DFT results

Q: What does DFT (r2SCAN) give for Nb3Ti2Mo4 (No. 164) (cell parameters taken from Nb3W2Mo4)?
A: The resistivity at 300 K is 37.6 μΩ cm.

Task: estimate the DFT-PBEsol result for ZrTiAu (No. 74) (remark: doubtful).
Answer: resistivity at 300 K 102.5 μΩ cm

Q: What does DFT-PBEsol give for Ti3Mo (No. 71)?
A: The resistivity at 300 K is 48.4 μΩ cm.

Q: What does DFT (r2SCAN) give for TaB2 (tantalum diboride) (No. 59)?
A: The resistivity at 300 K is 32.4 μΩ cm.
When TaB2 (P6/mmm) is measured, the resistivity is 14 μΩ cm (298 K, probably sintered sample).

Task: estimate the DFT (r2SCAN) result for Hf2InN (No. 166).
Answer: resistivity at 300 K 24.0 μΩ cm

Task: estimate the DFT-PBEsol result for BaPt2In (No. 166).
Answer: resistivity at 300 K 16.9 μΩ cm

Q: What does DFT (r2SCAN) give for Ni2PdSn (Cmcm)?
A: The resistivity at 300 K is 12.2 μΩ cm.

Task: estimate the DFT (r2SCAN) result for Sc2Zr2Cd (No. 139).
Answer: resistivity at 300 K 71.0 μΩ cm

Task: estimate the DFT-PBEsol result for MgScAuPt (No. 99).
Answer: resistivity at 300 K 15.0 μΩ cm

Q: What does DFT (r2SCAN) give for Ca2Pd2Mg (No. 71)?
A: The resistivity at 300 K is 7.3 μΩ cm.

Task: estimate the DFT-PBEsol result for Sr2AuGe (No. 38).
Answer: resistivity at 300 K 50.7 μΩ cm

Q: What does DFT-PBEsol give for Nb6VAl (No. 65)?
A: The resistivity at 300 K is 63.2 μΩ cm.